DFT results

Compound; Space group; System; Method; Remark; Result
MgHg2S2Se; No. 107; -; PET-OMAD-S (machine-learned potential); -; "Voigt–Reuss–Hill shear modulus 28.18 GPa; Young's modulus E in the Hill approximation 74.10 GPa; c11 122.2 GPa; c12 63.38 GPa; c13 45.74 GPa; c33 74.17 GPa"
TlGaSSe; No. 156; -; DFT-LDA; -; "Voigt–Reuss–Hill shear modulus 18.92 GPa; Young's modulus E in the Hill approximation 47.92 GPa; c11 79.49 GPa; c12 22.00 GPa; c13 22.16 GPa; c33 36.80 GPa"
HfZr3Co4Fe4In4; No. 215; -; MACE-MPA-0 (machine-learned potential); -; "Voigt–Reuss–Hill shear modulus 59.71 GPa; Young's modulus E in the Hill approximation 154.8 GPa; c11 175.5 GPa; c12 102.6 GPa; c44 83.16 GPa; VRH Poisson's ratio 0.297"
Sr2AsBr; No. 166; in the unit cell of Sr2AsCl; SevenNet-l3i5 (machine-learned potential); -; "Voigt–Reuss–Hill shear modulus 16.41 GPa; Young's modulus E in the Hill approximation 43.04 GPa; c11 58.02 GPa; c12 26.23 GPa; c13 29.61 GPa; c33 55.56 GPa"
CoPtPd2; No. 25; -; EAM (force field); -; "Voigt–Reuss–Hill shear modulus 67.71 GPa; Young's modulus E in the Hill approximation 185.8 GPa; VRH Poisson's ratio 0.372; polycrystalline longitudinal sound velocity 4.877 km s⁻¹; polycrystalline transverse sound velocity 2.199 km s⁻¹; Debye temperature Θ_D from the average sound velocity 307.5 K"
MgHg3Se3Te; No. 156; -; DFT (PBEsol); -; "Voigt–Reuss–Hill shear modulus 13.41 GPa; Young's modulus E in the Hill approximation 36.72 GPa; c11 66.26 GPa; c12 41.33 GPa; c13 33.28 GPa; c33 73.57 GPa"
LaOH; No. 166; -; DFT (PBEsol); -; "Voigt–Reuss–Hill shear modulus 46.89 GPa; Young's modulus E in the Hill approximation 120.3 GPa; c11 177.9 GPa; c12 74.81 GPa; c13 50.22 GPa"
Li4MnVAs3O12; P1; -; SOGGA; -; "Voigt–Reuss–Hill shear modulus 32.54 GPa; Young's modulus E in the Hill approximation 85.35 GPa; highest spin moment of any atom 4.389 Bohr magnetons; VRH Poisson's ratio 0.311; polycrystalline longitudinal sound velocity 5.739 km s⁻¹; polycrystalline transverse sound velocity 3.004 km s⁻¹"
Mg2Ga2Te2Se3; No. 164; -; optPBE-vdW; -; "Voigt–Reuss–Hill shear modulus 14.27 GPa; Young's modulus E in the Hill approximation 36.78 GPa; c11 66.37 GPa; c12 32.90 GPa; c13 10.73 GPa; c33 38.54 GPa"
Ta4CuAgGa2; No. 6; -; PET-OMat-S (machine-learned potential); -; "Voigt–Reuss–Hill shear modulus 41.31 GPa; Young's modulus E in the Hill approximation 112.1 GPa; VRH Poisson's ratio 0.357; polycrystalline longitudinal sound velocity 3.825 km s⁻¹; polycrystalline transverse sound velocity 1.806 km s⁻¹; Debye temperature Θ_D from the average sound velocity 235.5 K"
Na3VTe4; No. 160; -; DFT (PBEsol); -; "Voigt–Reuss–Hill shear modulus 3.63 GPa; Young's modulus E in the Hill approximation 10.28 GPa; c11 25.15 GPa; c12 17.07 GPa; c13 19.17 GPa; c33 23.43 GPa"
Pb2ZnO3; P-3m1; -; DFT-LDA; doubtful: the cell is unstable against strain in DFT; "Voigt–Reuss–Hill shear modulus 21.43 GPa; Young's modulus E in the Hill approximation 60.90 GPa; c11 139.5 GPa; c12 129.7 GPa; c13 103.6 GPa; c33 213.0 GPa"
Y5HfN6; No. 12; -; MACE-MPA-0 (machine-learned potential); -; "Voigt–Reuss–Hill shear modulus 126.6 GPa; Young's modulus E in the Hill approximation 304.9 GPa; VRH Poisson's ratio 0.204; polycrystalline longitudinal sound velocity 7.016 km s⁻¹; polycrystalline transverse sound velocity 4.277 km s⁻¹; Debye temperature Θ_D from the average sound velocity 581.7 K"
Zr5SnSi2; I4/mcm; -; PET-OMat-S (machine-learned potential); -; "Voigt–Reuss–Hill shear modulus 57.87 GPa; Young's modulus E in the Hill approximation 147.3 GPa; c11 217.7 GPa; c12 59.83 GPa; c13 74.79 GPa; c33 136.6 GPa"
W4IrPt3; No. 42; -; PET-OMat-S (machine-learned potential); -; "Voigt–Reuss–Hill shear modulus 154.8 GPa; Young's modulus E in the Hill approximation 394.5 GPa; VRH Poisson's ratio 0.275; polycrystalline longitudinal sound velocity 4.949 km s⁻¹; polycrystalline transverse sound velocity 2.759 km s⁻¹; Debye temperature Θ_D from the average sound velocity 367.2 K"
Ca3STe2; No. 164; -; SevenNet-0 (machine-learned potential); -; "Voigt–Reuss–Hill shear modulus 21.20 GPa; Young's modulus E in the Hill approximation 54.44 GPa; c11 66.20 GPa; c12 28.08 GPa; c13 29.34 GPa; c33 71.86 GPa"